First-principles data

Formula	System	Functional	Remark	Stable charge state at the VBM of GaAs [e]	Favored charge state under n-type-limit conditions, EF = EC of GaAs [e]
gallium on the arsenic site near the Al2O3/GaAs(001) interface (As-terminated GaAs)	3.4 Å into the GaAs from interface 2, the lower As-terminated (001) face of GaAs against Al2O3, at a site bonded to 4 Ga	HISS	one site in one model; shallow levels aren't counted	0.00	-2
As vacancy near the heterointerface of Al0.25Ga0.75As grown pseudomorphically on GaAs(001)	6.4 Å into the GaAs from interface 1, at a site bonded to 4 Ga	TASK	one site in one model; shallow levels aren't counted; the defect moves or rebonds away from this site	1	-3